{"compound": "LiTcO₅P", "space_group": "Cmme", "method": "r²SCAN", "enthalpy of formation [eV per atom]": -2.08}
{"compound": "Be₄ZnMgN₄", "space_group": "R3m", "method": "HSE06, on the structure from HSEsol, of the electrons alone, at long wavelengths", "HSE06 refractive index": 2.179, "HSE06 birefringence": 0.165}
{"compound": "OsSi₃P₃H", "space_group": "Cmc2₁", "system": "start: r²SCAN", "method": "GW (G0W0@r²SCAN)", "calculated E_g [eV]": 2.25}
{"compound": "HfAc₂CaO₆", "space_group": "R3", "method": "HSE06", "calculated smallest direct gap [eV]": 5.83, "theoretical density [g/cm^3]": 8.31, "energy relative to competing phases [meV per atom]": 3}
{"compound": "MoCoI₅", "space_group": "C2/m", "method": "r²SCAN+U+rVV10", "magnetic moment per atom [Bohr magnetons per atom]": 0.00}
{"compound": "NbOI₂", "space_group": "C2", "method": "rev-vdW-DF2", "mean atomic volume [Å³ per atom]": 27.1}
{"compound": "KSbSiS4", "space_group": "P21", "method": "PBE", "theoretical density [g/cm^3]": 2.65, "energy relative to competing phases [meV per atom]": -28, "cohesive energy of the solid [eV per atom]": 3.66}
{"compound": "TcO₅S", "space_group": "C2/c", "method": "r²SCAN", "magnetic moment per atom [Bohr magnetons per atom]": 0.00}
{"compound": "RuWB", "space_group": "Cmcm", "system": "spin-paired calculation", "method": "r²SCAN", "calculated E_g [eV]": 0.00}
{"compound": "Ce2Sn5Bi", "space_group": "I4/mmm", "method": "r²SCAN", "theoretical density [g/cm^3]": 8.23, "energy relative to competing phases [meV per atom]": 43, "cohesive energy of the solid [eV per atom]": 3.84, "electronic DOS g(E_F) [per eV per atom]": 0.73}
{"compound": "Ti5B6H6", "space_group": "P-6m2", "method": "PBE", "mean atomic volume [Å³ per atom]": 7.2}
{"compound": "SrHgPb", "space_group": "P3m1", "method": "r²SCAN", "magnetic moment per atom [Bohr magnetons per atom]": 0.00}